Simulation summary

A surface N atom (bonded to 2 H and Al, and to Hf of the adsorbate; donating 2 H bonds to N; level with the adsorbate-free surface's top heavy atom) beside the adsorbed product of the step N-H* + N-Hf(NH2)3* → (N)2Hf(NH2)2* + NH3 (earlier: HfCl4 binds at N-H and loses Cl as HCl, then NH3 replaces the grafted group's Cl with NH2, releasing HCl (three times)) on AlN(10-10), with one NH2 on each top Al and one H on each top N (coverage 1.08 per nm²) was studied in r2SCAN on r2SCAN+rVV10 geometries (remark: the product may have lower forms), where its net Bader charge of the nitrogen atom in the ground state equals -1.65 e and its N Bader charge (core-hole state, incl. hole charge) equals -1.46 e.

An N atom (bonded to 2 C and Hf, and to Hf of the surface; one of 2 alike) of intact adsorbed Hf(NMe2)4 on clean m-HfO2(-111) (coverage 0.76 per nm²) was studied in r2SCAN on r2SCAN+rVV10 geometries, where its net Bader charge of the nitrogen atom in the ground state equals -1.31 e, its N Bader charge (core-hole state, incl. hole charge) equals -1.22 e, its ΔN_Bader of the adsorbate (core-hole state minus ground state, overestimates charge transfer) equals 0.21 and its highest minus lowest initial-state N 1s core-level shift (CLS) among like atoms equals 0.34 eV.

Within r2SCAN on r2SCAN+rVV10 geometries, an N atom (bonded to 2 Ru and Al of the surface) of adsorbed atomic N on clean (110)-oriented RuAl surface (coverage 1.00 per nm²) is found to have a net Bader charge of the nitrogen atom in the ground state of -1.08 e, a N Bader charge (core-hole state, incl. hole charge) of -1.07 e and a ΔN_Bader of the adsorbate (core-hole state minus ground state, overestimates charge transfer) of 0.98.

An N atom (in C2H6N; bonded to 2 C, and to Si of the surface) of reacted Sn(NMe2)4 (split into C6H19N3Sn (with H from the slab, on Si) and C2H6N (on Si)) on (OH + H)/Si(100)-(2×1) (one pair per dimer, all OH on one side of the row) (coverage 0.85 per nm²) was studied in r2SCAN on r2SCAN+rVV10 geometries (remark: other products may be lower), where its net Bader charge of the nitrogen atom in the ground state equals -1.54 e, its N Bader charge (core-hole state, incl. hole charge) equals -1.34 e and its ΔN_Bader of the adsorbate (core-hole state minus ground state, overestimates charge transfer) equals 0.20.

An N atom (bonded to 2 C and Zr) of intact adsorbed Zr(NMe2)4 on bare a-InGaZnO4 (coverage 0.86 per nm²) was studied in r2SCAN on r2SCAN+rVV10 geometries (remark: one small patch, and a learned potential made the glass; partly dissociated, with a bond stretched by over 18%), where its net Bader charge of the nitrogen atom in the ground state equals -1.29 e, its N Bader charge (core-hole state, incl. hole charge) equals -1.21 e and its ΔN_Bader of the adsorbate (core-hole state minus ground state, overestimates charge transfer) equals 0.25.

The vacancy-H pair (V_O–H_i) in sinoite (Si2N2O) (charge -1) was studied in r2SCAN, where its net atomic charge from Bader analysis for one N atom 3.0 Å from the center of the defect equals -2.26 e, its net atomic charge from Bader analysis for one Si atom 3.1 Å from the center of the defect equals 3.12 e, its net atomic charge from Bader analysis for one N atom 3.2 Å from the center of the defect equals -2.31 e, its net atomic charge from Bader analysis for one O atom 3.3 Å from the center of the defect equals -1.64 e, its net atomic charge from Bader analysis for one Si atom 3.4 Å from the center of the defect equals 3.12 e and its net atomic charge from Bader analysis for one N atom 3.4 Å from the center of the defect equals -2.31 e.

Within r2SCAN on r2SCAN+rVV10 geometries, an N atom (in C12H33HfN4; bonded to 2 C and Hf; one of 3 alike) of reacted Hf(NEtMe)4 (turned into C12H33HfN4 (with H from the slab, on O)) on amorphous Al2O3 bearing 7.2 OH groups per square nanometer (coverage 0.45 per nm²) (remark: one small patch, and a learned potential made the glass; the surface is metastable, as it has a lower form; other products may be lower) is found to have a net Bader charge of the nitrogen atom in the ground state of -1.30 e, a N Bader charge (core-hole state, incl. hole charge) of -1.21 e, a ΔN_Bader of the adsorbate (core-hole state minus ground state, overestimates charge transfer) of 0.07 and a highest minus lowest initial-state N 1s core-level shift (CLS) among like atoms of 0.21 eV.

Within r2SCAN on r2SCAN+rVV10 geometries, an N atom (in C6H19AlHfN3O2; bonded to 2 C and Hf; one of 3 alike) of the adsorbed product of the step Al-O-H* + Hf(NMe2)4 → Al-O-Hf(NMe2)3* + HNMe2 (earlier: AlMe3 monomer binds at O-H and loses Me as CH4, then H2O replaces the grafted group's Me with OH, releasing CH4 (twice)) on α-cristobalite SiO2(101) with 4.9 single silanols per nm² (coverage 0.61 per nm²) (remark: the product may have lower forms) is found to have a net Bader charge of the nitrogen atom in the ground state of -1.32 e, a N Bader charge (core-hole state, incl. hole charge) of -1.20 e, a ΔN_Bader of the adsorbate (core-hole state minus ground state, overestimates charge transfer) of 0.07 and a highest minus lowest initial-state N 1s core-level shift (CLS) among like atoms of 0.35 eV.

An N atom (bonded to 2 C and Zr; one of 2 alike) of intact adsorbed Zr(NMe2)4 on bare Ir(111) slab (coverage 0.98 per nm²) was studied in r2SCAN on r2SCAN+rVV10 geometries, where its net Bader charge of the nitrogen atom in the ground state equals -1.28 e, its N Bader charge (core-hole state, incl. hole charge) equals -1.19 e and its ΔN_Bader of the adsorbate (core-hole state minus ground state, overestimates charge transfer) equals 0.61.

An N atom (in C4H14HfN3; bonded to 2 H and Hf; accepting an H bond from N) of the adsorbed product of the step N-Hf(NMe2)3* + NH3 → N-Hf(NH2)(NMe2)2* + HNMe2 (earlier: Hf(NMe2)4 binds at N-H and loses NMe2 as HNMe2) on β-Si3N4(0001) (6.0 NH2/nm², 6.0 NH/nm²) (coverage 0.67 per nm²) was studied in r2SCAN on r2SCAN+rVV10 geometries (remark: the product may have lower forms), where its net Bader charge of the nitrogen atom in the ground state equals -1.40 e, its N Bader charge (core-hole state, incl. hole charge) equals -1.26 e and its ΔN_Bader of the adsorbate (core-hole state minus ground state, overestimates charge transfer) equals 0.17.

Within r2SCAN, P on N's site next to interstitial H in wurtzite GaN (space group P63mc) (charge -1, atom: N with 4 Ga at 1.91 to 1.99 Å, 2.4 Å from the defect) is found to have a net Bader charge on N in the ground state of -1.61 e and a change in N Bader charge relative to the perfect crystal of 0.00 e.

An N atom (in C8H23N4Ti; bonded to 2 C and Ti) of reacted Ti(NMe2)4 (split into C8H23N4Ti (on W) and H (on W)) on bare W(110) (coverage 0.88 per nm²) was studied in r2SCAN on r2SCAN+rVV10 geometries (remark: other products may be lower; the hole is probably overscreened in this small cell; a charge-transfer final state, so the main line may lie higher), where its N Bader charge (core-hole state, incl. hole charge) equals -1.18 e and its ΔN_Bader of the adsorbate (core-hole state minus ground state, overestimates charge transfer) equals 0.80.

An N atom (bonded to 2 Ni and 3 Al of the surface) of adsorbed atomic N on clean (110)-oriented NiAl surface (coverage 1.08 per nm²) was studied in r2SCAN on r2SCAN+rVV10 geometries (remark: a bond of the surface opens), where its net Bader charge of the nitrogen atom in the ground state equals -1.92 e, its N Bader charge (core-hole state, incl. hole charge) equals -1.57 e and its ΔN_Bader of the adsorbate (core-hole state minus ground state, overestimates charge transfer) equals 0.65.

Within r2SCAN (VASP), N on C's site at the quadruple Shockley stacking fault (4,4) on (0001) in SiC (space group P63mc) (4H polytype, Zhdanov numbers counted towards the Si face, charge +1) is found to have a nitrogen Bader net charge at the nearest site to the fault plane of -2.3 e, a minimum N–Si separation for the site nearest the fault plane of 1.908 Å, a N off-site displacement (site nearest the fault plane) of 0.00 Å, a net atomic charge of N from Bader analysis, far from the fault of -2.3 e, a shortest N–Si bond length far from the fault of 1.908 Å and a distance of the N atom from its ideal site in the bulk-like region far from the fault of 0.00 Å.

An N atom (in C6H15NSi; bonded to 2 C and Si, and to Ta of the surface) of reacted SiH3(NiPr2) (split into C6H16NSi (on N and Ta) and H (on Ta)) on bare cubic TaN(100), distorted (coverage 0.65 per nm²) was studied in r2SCAN on r2SCAN+rVV10 geometries (remark: the thin slab distorts; the surface is metastable, as it has a lower form; other products may be lower), where its net Bader charge of the nitrogen atom in the ground state equals -1.38 e, its N Bader charge (core-hole state, incl. hole charge) equals -1.25 e and its ΔN_Bader of the adsorbate (core-hole state minus ground state, overestimates charge transfer) equals 0.52.

Within r2SCAN, N hopping between interstitial positions in TiSi2 (space group Fddd) (with a the shortest axis and c the longest, at the highest saddle for diffusion within the (001) plane, N next to 3 Si and 2 Ti) is found to have a N Bader charge of -1.87 e and a V_Bader(N) of 10.9 Å3.

An N atom (bonded to 2 C and Si, and to Mo of the surface; one of 2 alike) of intact adsorbed SiMe2(NMe2)2 on bare Mo(110) slab (coverage 0.89 per nm²) was studied in r2SCAN on r2SCAN+rVV10 geometries (remark: at best metastable, as a reacted form is lower), where its net Bader charge of the nitrogen atom in the ground state equals -1.49 e, its N Bader charge (core-hole state, incl. hole charge) equals -1.32 e, its ΔN_Bader of the adsorbate (core-hole state minus ground state, overestimates charge transfer) equals 0.45 and its highest minus lowest initial-state N 1s core-level shift (CLS) among like atoms equals 0.08 eV.

Within r2SCAN on r2SCAN+rVV10 geometries, an N atom (bonded to 2 C and In; one of 3 alike) of gaseous tris(dimethylamido)indium (In(NMe2)3) (isolated molecule) is found to have a net Bader charge of the nitrogen atom in the ground state of -1.25 e and a N Bader charge (core-hole state, incl. hole charge) of -1.18 e.

Within r2SCAN on r2SCAN+rVV10 geometries, an N atom (in C4H13AlN; bonded to 3 C and Al) of reacted AlH3(NEtMe2) (split into C4H13AlN (on Cu) and H (on Cu)) on bare Cu(111) (coverage 1.14 per nm²) (remark: other products may be lower) is found to have a net Bader charge of the nitrogen atom in the ground state of -1.27 e.

An N atom (bonded to 2 C and Si; one of 3 alike) of gaseous tris(dimethylamino)(methyl)silane (SiMe(NMe2)3) (isolated molecule) was studied in r2SCAN on r2SCAN+rVV10 geometries, where its net Bader charge of the nitrogen atom in the ground state equals -1.56 e and its N Bader charge (core-hole state, incl. hole charge) equals -1.32 e.

The N–vacancy complex in Nb (space group Im-3m) (N next to 6 Nb) was studied in r2SCAN, where its N Bader charge equals -1.70 e and its V_Bader(N) equals 9.8 Å3.

An N atom (in C8H24N4Ta; bonded to 2 C and Ta; N-C 1.44 to 1.46 Å, N-Ta 2.05 Å) of reacted Ta(NMe2)5 (split into C8H24N4Ta (on Ru) and C2H6N (on Ru)) on bare Ru(0001) slab (coverage 0.99 per nm²) was studied in r2SCAN on r2SCAN+rVV10 geometries (remark: other products may be lower), where its net Bader charge of the nitrogen atom in the ground state equals -1.22 e, its N Bader charge (core-hole state, incl. hole charge) equals -1.18 e and its ΔN_Bader of the adsorbate (core-hole state minus ground state, overestimates charge transfer) equals 0.77.

Within r2SCAN on r2SCAN+rVV10 geometries, an N atom (bonded to 2 C and Si, and to Si of the surface) of intact adsorbed SiH3(NEt2) on CoSi2(111) (bare, Si-Co-Si termination) (coverage 0.91 per nm²) (remark: at best metastable, as a reacted form is lower) is found to have a net Bader charge of the nitrogen atom in the ground state of -1.57 e, a N Bader charge (core-hole state, incl. hole charge) of -1.36 e and a ΔN_Bader of the adsorbate (core-hole state minus ground state, overestimates charge transfer) of 0.37.

Within r2SCAN on r2SCAN+rVV10 geometries, an N atom (in C6H6N; bonded to H and C, and to Zn of the surface) of the adsorbed product of the step OH* + aniline → NHPh* + H2O on hydroxylated wurtzite ZnO(0001) (5.6 bridging OH/nm²) (coverage 0.92 per nm²) (remark: the slab has an unscreened polarization field; the product may have lower forms) is found to have a net Bader charge of the nitrogen atom in the ground state of -1.34 e, a N Bader charge (core-hole state, incl. hole charge) of -1.24 e and a ΔN_Bader of the adsorbate (core-hole state minus ground state, overestimates charge transfer) of 0.22.